We ran r2SCAN on HgPt2Se3 (space group P-3m1) and found that its lightness in the CIE L*a*b* color space is 75, its colour parameter a* is -1, its b* (CIELAB color) is 3 and its chroma C* is 3.
We ran r2SCAN on tetragonal Bi<sub>2</sub>Cu<sub>2</sub>ZrO<sub>4</sub>Se<sub>2</sub> (space group I4/mmm) and found that its DOS effective mass m<sub>d</sub>* of the conduction band is 0.24 m_e, its effective DOS N<sub>c</sub> (T = 300 K) is 3e+18 per cm³, its energy separation to the next conduction band is 0.84 eV, its effective mass (holes) is 0.90 m_e, its valence-band density-of-states effective mass is 3.0 m_e and its N<sub>v</sub> at 300 K is 1.3e+20 per cm³.
When tetragonal MnRuAl<sub>2</sub> (space group P4/mmm) is calculated with r2SCAN, the mean Bader atomic volume of manganese is 15.5 Å^3, the mean Bader atomic volume of ruthenium is 24.1 Å^3 and the mean Bader atomic volume of aluminum is 7.5 Å^3.
We ran r2SCAN on Ca2MgZn3In4 (space group P-4m2) and found that its width of the hyperbolic region is 0.00 eV and its mean imaginary part of the interband dielectric function from 800 to 2500 nm is 22.
We ran r2SCAN on orthorhombic BaMgAgZn2 (space group Imm2, no. 44) and found that its density of states at the Fermi energy is 0.58 per eV per atom.
We ran r²SCAN + SOC on rhombohedral C<sub>12</sub>H<sub>24</sub>Br<sub>2</sub>N<sub>6</sub>S<sub>3</sub>Zn (space group R3) and found that its band gap E<sub>g</sub> including spin-orbit coupling (r2SCAN) is 4.43 eV.
When rhombohedral Y<sub>4</sub>Pt<sub>3</sub> (space group R-3) is calculated with r2SCAN, the 450 nm reflectance is 43 %, the 550 nm reflectance is 54 %, the 633 nm reflectance is 58 % and the 650 nm reflectance is 59 %.
When Cu2MnSnTeSe3 (space group Cm) is calculated with r²SCAN+rVV10, the 44 component of the elastic stiffness tensor in Voigt notation is 27.6 GPa, the 55 component of the elastic stiffness tensor in Voigt notation is 28.3 GPa, the 66 component of the elastic stiffness tensor in Voigt notation is 11.4 GPa, the 15 component of the elastic stiffness tensor in Voigt notation is 0.9 GPa, the 25 component of the elastic stiffness tensor in Voigt notation is 0.7 GPa and the 35 component of the elastic stiffness tensor in Voigt notation is 1.3 GPa.
When inverse Heusler Fe<sub>2</sub>RuSi is calculated with r2SCAN, the mean Bader atomic volume of iron is 10.3 Å^3, the mean Bader atomic volume of ruthenium is 15.8 Å^3 and the mean Bader atomic volume of silicon is 11.5 Å^3.
When monoclinic Cs<sub>3</sub>AmF<sub>7</sub> (space group Cm) is calculated with HSE06, the calculated E<sub>g</sub> is 3.5 eV.
When Ba2Cu2ThS5 (space group C2/m) is calculated with r²SCAN shifted to the HSE06 gap, the zero-frequency electronic refractive index is 2.48, the high-frequency dielectric constant ε<sub>∞</sub> is 6.16, the real part of the complex refractive index at 589 nm is 2.68, the optical anisotropy Δn in the long-wavelength limit is 0.110, the Δn at 589 nm is 0.170 and the photon energy hν at the 1 per micron onset of direct absorption is 1.96 eV.
We ran HSE06 on monoclinic Hf<sub>2</sub>S<sub>3</sub> (space group C2/m) and found that its calculated E<sub>g</sub> is 0.0 eV.
We ran HSE06 on monoclinic Nb<sub>2</sub>WSeS<sub>5</sub> (space group Cm) and found that its calculated E<sub>g</sub> is 0.0 eV.
When tetragonal Zr<sub>4</sub>CoAg (space group P4/mcc) is calculated with r2SCAN, the n(Zr 4d) per atom summed over filled states is 3.1, the occupied Zr 4d band centre relative to E<sub>F</sub> is -1.47 eV, the n(Co 3d) per atom summed over filled states is 7.9, the occupied Co 3d band centre relative to E<sub>F</sub> is -2.07 eV, the n(Ag 4d) per atom summed over filled states is 9.7 and the occupied Ag 4d band centre relative to E<sub>F</sub> is -5.68 eV.
When CeHPo (space group P-6m2) is calculated with r2SCAN, the n(Po 6p) per atom summed over filled states is 4.3 and the band center ε_6p − E<sub>VBM</sub> of occupied Po states is -2.35 eV.
We ran r2SCAN on orthorhombic Ni<sub>3</sub>Ge<sub>2</sub> (space group Pnma) and found that its plasma frequency is 3.62 eV, its v<sub>F</sub>,rms is 3.35 ×10⁵ m/s, its figure of merit ρ<sub>0λ</sub> is 13.9 ×10⁻¹⁶ Ω m², its ω<sub>p</sub>,min is 2.71 eV, its max. plasma freq. is 4.58 eV and its product of resistivity and electron mean free path along the most favourable axis is 9.65 ×10⁻¹⁶ Ω m².
We ran r²SCAN+rVV10 on monoclinic Eu<sub>3</sub>Ga<sub>2</sub>As<sub>4</sub> (space group C2/c) and found that its n(Eu 5d) per atom summed over filled states is 1.4, its n(Eu 4f) per atom summed over filled states is 6.9, its occupied Eu 4f band centre relative to E<sub>F</sub> is -0.45 eV, its n(Ga 4s) per atom summed over filled states is 1.0, its occupied Ga 4s band centre relative to E<sub>F</sub> is -7.96 eV and its n(Ga 4p) per atom summed over filled states is 1.8.
We ran r2SCAN on monoclinic Ni<sub>5</sub>Cu<sub>6</sub> (space group C2/m) and found that its n(Ni 3d) per atom summed over filled states is 8.9, its occupied Ni 3d band centre relative to E<sub>F</sub> is -1.70 eV, its n(Cu 3d) per atom summed over filled states is 9.8 and its occupied Cu 3d band centre relative to E<sub>F</sub> is -2.97 eV.
We ran r2SCAN on hexagonal SrPdGa (space group P-6m2) and found that its density of states at the Fermi energy is 0.70 per eV per atom.
When monoclinic PuO(OH) (space group P2<sub>1</sub>/m) is calculated with r2SCAN, the magnitude of the spin contribution to the plutonium magnetic moment in the presence of SOC is 4.20 μB.
When La2Pt2Te (space group I4/mmm) is calculated with r²SCAN+rVV10, the interband contribution to ε<sub>2</sub> at 0.5 eV is 1.4, the interband contribution to ε<sub>2</sub> at 0.75 eV is 9.4, the interband contribution to ε<sub>2</sub> at 1 eV is 21, the interband contribution to ε<sub>2</sub> at 1.25 eV is 19, the interband contribution to ε<sub>2</sub> at 1.5 eV is 15 and the interband contribution to ε<sub>2</sub> at 2 eV is 14.
When orthorhombic Sm<sub>2</sub>Ir<sub>3</sub>Ge<sub>5</sub> (space group Ibam) is calculated with r2SCAN (remark: 4f levels left out), the calculated E<sub>g</sub>^SOC is 0.00 eV.
We ran r2SCAN on tetragonal LaGaGe<sub>2</sub> (space group P4/mmm) and found that its average Bader charge of La is 1.34 e, its average Bader charge of Ga is -0.19 e and its average Bader charge of Ge is -0.58 e.
When orthorhombic LaMg<sub>2</sub>Ag (space group Cmcm) is calculated with r2SCAN, the nearest-neighbour bond length d(Mg–Ag) is 2.82 Å and the nearest-neighbour bond length d(La–Ag) is 3.05 Å.
When orthorhombic Sc<sub>4</sub>As<sub>3</sub>S (space group Cmmm) is calculated with r2SCAN, the Sc 3d partial density of states at the Fermi level per eV per Sc atom is 0.38, the As 4s partial density of states at the Fermi level per eV per As atom is 0.001, the As 4p partial density of states at the Fermi level per eV per As atom is 0.059 and the S 3p partial density of states at the Fermi level per eV per S atom is 0.042.
When triclinic SrCa<sub>7</sub>Mn<sub>6</sub>Al<sub>2</sub>O<sub>20</sub> (space group P1) is calculated with r²SCAN+U, the magnetic moment per atom is 0.2 μB/atom.
When monoclinic Ba<sub>2</sub>Zn<sub>3</sub>Ga (space group Cm) is calculated with r2SCAN, the plasma frequency is 2.42 eV, the v<sub>F</sub>,rms is 3.86 ×10⁵ m/s, the figure of merit ρ<sub>0λ</sub> is 35.2 ×10⁻¹⁶ Ω m², the ω<sub>p</sub>,min is 1.81 eV, the max. plasma freq. is 3.06 eV and the product of resistivity and electron mean free path along the most favourable axis is 23.9 ×10⁻¹⁶ Ω m².
When monoclinic Ba<sub>3</sub>FeNb<sub>2</sub>O<sub>9</sub> (space group C2/m) is calculated with r²SCAN+U, the n(O 2p) per atom summed over filled states is 5.0 and the band center ε_2p − E<sub>VBM</sub> of occupied O states is -3.62 eV.
When triclinic Ca<sub>13</sub>Nb<sub>3</sub>Si<sub>8</sub>O<sub>36</sub> (space group P1) is calculated with r2SCAN, the E<sub>VBM</sub> − E<sub>VBM</sub>(opposite spin) is 2.27 eV and the opposite-spin CBM relative to the overall CBM is 0.05 eV.
We ran r2SCAN on Cs2Ce(BO3)2 (space group R-3m) and found that its average Bader charge of Cs is 0.86 e, its average Bader charge of Ce is 2.47 e, its average Bader charge of B is 2.40 e and its average Bader charge of O is -1.50 e.
When tetragonal Sc<sub>2</sub>Rh<sub>3</sub>Al (space group P4/mmm) is calculated with r2SCAN, the small-sphere absorption in water over the 400–700 nm range is 20 μm²/μm³ and the small-sphere absorption in water over the 700–1350 nm range is 6.2 μm²/μm³.
When cubic ordered V<sub>3</sub>Ge<sub>0.5</sub>Si<sub>0.5</sub> (space group Pm-3) is calculated with r2SCAN, the 450 nm reflectance is 59 %, the 550 nm reflectance is 59 %, the 633 nm reflectance is 60 % and the 650 nm reflectance is 59 %.